wurtzite zinc oxide (P6₃mc, hexagonal), Sn substituting for Zn paired with a vacancy on the Zn sublattice, charge +2, spin 1, about Cs symmetry, nucleus: Zn with 4 O at 1.94 to 2.02 Å, 2.02 Å from the atom with the most spin, mean of 2 alike by DD-PBE0 on HSE06 geometries (remark: the isotropic part lacks core polarization) -> ⁶⁷Zn isotropic hyperfine interaction A_iso -8.69 MHz, axial component (A∥ − A_iso)/2 of the ⁶⁷Zn hyperfine tensor 1.08 MHz